DFT results

We ran PBEsol on Cd₄SiS₆ in Cc, #9 (+1.8% shear strain between [010] and [100]) and found that its reciprocal of the direction-averaged inverse hole effective mass is 1.019 m0, its strain energy Es is 0.411 meV/atom and its τ_shear is 0.339 GPa.